First-principles data

With BEEF-vdW, we obtain for monoclinic FeCoPd4Ni5 (Cm, #8) a magnetic moment of 0.84 μ_B/atom.